OsTlO3(10-11) surface (#148), t_film = 9.0 Å by HSE12s+SOC => electron affinity (EA) 3.8 eV
Ba2InO3F(100) surface (#129), t_film = 10.4 Å by optPBE-vdW => electron affinity (EA) 2.8 eV
Ti2Ni2AlBi(110) surface (#122), t_film = 4.1 Å by DFT (r2SCAN) => electron affinity (EA) 4.0 eV
SiS2(010) surface (#33), t_film = 11.6 Å by DFT (LDA) => electron affinity (EA) 4.2 eV
CsKNa2Te2(10-10) surface (#164), t_film = 13.9 Å by hybrid DFT (HSE06) => electron affinity (EA) 2.5 eV
In2W3O12(100) surface (#60), t_film = 13.5 Å by SCAN+rVV10 => electron affinity (EA) 4.1 eV
ordered InTe0.5S0.5 (#160), freestanding sheet, layer count 3 by r²SCAN+D3(BJ) (remark: doubtful) => electron affinity (EA) 5.3 eV
Rb2SnZn2Te4(010) surface (#12), t_film = 8.9 Å by hybrid DFT (HSE06) => electron affinity (EA) 2.7 eV
ZrGeSeTe3 (#36), freestanding sheet, layer count 2 by rVV10 => electron affinity (EA) 4.3 eV
Sr2AlGeAs (P21/m), (100) surface, 14.6 Å film by LAK => electron affinity (EA) 2.9 eV
TeSe2 (#166), freestanding sheet, layer count 2 by MGGAC => electron affinity (EA) 5.0 eV
Ba2MgAsSb(100) surface (#36), t_film = 4.7 Å by DFT-PBEsol => electron affinity (EA) 1.5 eV
Y2ScAlO6(010) surface (#14), t_film = 8.3 Å by DFT (r2SCAN) => electron affinity (EA) 2.3 eV
KMnVF6 (P312), (11-20) surface, 8.2 Å film by DFT-PBEsol => electron affinity (EA) 4.3 eV
Bi3SeS3(010) surface (#11), t_film = 7.7 Å by hybrid DFT (HSE06) => electron affinity (EA) 3.9 eV
Ga4Te2SeS, neutral V_Ga (site 5 of 8) in a sheet, 32 atoms/cell by hybrid DFT (HSE06) (remark: doubtful) => electron affinity (EA) 5.5 eV
MoSSe (#58), freestanding sheet, 1-layer slab by r²SCAN+D3(BJ) => electron affinity (EA) 4.1 eV
Ti2RuNiSb2(110) surface (#122), t_film = 6.3 Å by hybrid DFT (HSE06) => electron affinity (EA) 3.9 eV
ordered PbSe0.5Te0.5(100) surface (#59), t_film = 13.3 Å by DFT-PBEsol => electron affinity (EA) 4.0 eV
WMo4S4Se6 (#8), freestanding sheet, layer count 2 by r²SCAN+D3(BJ) (remark: doubtful) => electron affinity (EA) 4.4 eV
PbSnSTe(010) surface (#11), t_film = 6.5 Å by DFT (LDA) => electron affinity (EA) 4.3 eV
Mg2Zn3S4Se(100) surface (#44), t_film = 7.8 Å by HISS => electron affinity (EA) 3.0 eV
Y2Sc3GaN6(100) surface (#12), t_film = 6.9 Å by DFT (r2SCAN) => electron affinity (EA) 1.9 eV
Sn3Se3S (P21/m), sheet, 1 layer by r²SCAN+rVV10 => electron affinity (EA) 4.6 eV